DFT results

At the r2SCAN+rVV10 level, a free-standing (100) film of 6 cation layers cut from α-PbO2-type (Pbcn) GeO2 (indexed on a 4.3 × 5.3 × 4.8 Å cell, with 3 H2O taken up on each face per 25 Å² cell) (remark: not checked against measurements; some molecules are loosely bound and turn easily; sensitive to the arrangement of H) shows a mean Bader charge of H2O bound to no cations (at the face with the higher vacuum level) of 0.03 e.